compound & case & theory & remark & result \\
\hline
w-Al$_{0.75}$Sc$_{0.25}$N with 6.25% Zr and 2.08% compensating vacancies on the cation sublattice & (0001) film at -1% biaxial strain, one quasi-random Al32Sc12Zr3N48 cell & r2SCAN+rVV10 & this method missed its lab check & ion-clamped dielectric constant perpendicular to c 5.03; electronic dielectric constant along [0001] 5.30 \\
the reaction IrH(PF3)2* → IrH(PF3)* + PF3* on Ir(111) & - & rev-vdW-DF2 & this method missed its lab check; the saddle has no imaginary mode on a rigid slab & forward barrier E$_{a}$,fwd, referenced to the adsorbed reactant 0.41 eV \\